| compound | case | method | remark | formation energy of the energetically most favourable site, charge +1 [eV] | lowest formation energy over sites at charge -1, considering only hydride configurations at -1 [eV] |
|---|---|---|---|---|---|
| H interstitial in 3:2:1 (In:Ga:Zn) amorphous In-Ga-Zn oxide | 174-atom sample no. 8, Fermi level at the conduction band minimum, against ½H2 | HSE06 (relaxed in HSE06) | a learned potential made the glass; not checked against measurements | -0.93 | 0.39 |